DFT results

r2SCAN meta-GGA run on cubic Sr2MgIrO6 [Fm-3m] finished: bulk modulus = 143 GPa
r2SCAN meta-GGA run on orthorhombic TiSnO4 [Cmmm] finished: bulk modulus = 217 GPa